We ran the study of adsorption in HSE06+D4 (starting from r2SCAN's structures) on the (0 1 0) surface plane of BeZn2Si3As6 (space group No. 33) and found that its adsorption energy ΔE_H calculated with HSE06+D4 is -0.01 eV.
When the (0001) surface plane of copper germanide (Cu6Ge) (space group No. 148) is calculated with the study of adsorption in HSE06+D4 (starting from r2SCAN's structures), the adsorption energy ΔE_H calculated with HSE06+D4 is -0.52 eV, the adsorption energy ΔE_S calculated with HSE06+D4 is -1.43 eV and the difference in adsorption energies ΔE_ads(H) − ΔE_ads(S) from D4-corrected HSE06 is 0.91 eV.